Dy4Ti3SnO14 [R-3m], neutral O vacancy; DFT (r2SCAN) (remark: 4f moments left out); change in net magnetic moment per vacancy: 0.00 Bohr magnetons
rhombohedral H3AsO3 [No. 146]; hybrid DFT (HSE06); formation energy: -1.10 eV/atom
orthorhombic CuMg2(111) slab [No. 70]; DFT (r2SCAN); surface energy per unit area: 1.09 J/m2
rhombohedral VInCl3(0001) slab [No. 148]; r²SCAN+rVV10; ionisation energy: 4.26 eV
monoclinic Pb3Na2Br8 [No. 12]; r²SCAN+rVV10; modulus of elasticity in shear: 6 GPa; modulus of elasticity in tension: 16 GPa
CdZn2Se3 [Cc]; DFT (r2SCAN); incompressibility: 60 GPa
tetragonal ordered AlSb0.5As0.5(102) slab [No. 122]; the study of adsorption in HSE06 (starting from r²SCAN's structures); DFT-HSE06 adsorption energy of atomic oxygen: 0.16 eV; DFT-HSE06 adsorption energy of atomic sulfur: -0.33 eV; difference in adsorption energies (O minus S) at the HSE06 level: 0.50 eV
rhombohedral ordered In0.5Al0.5O [No. 166], neutral O vacancy defect; DFT (r2SCAN); change in net magnetic moment per vacancy: 0.00 Bohr magnetons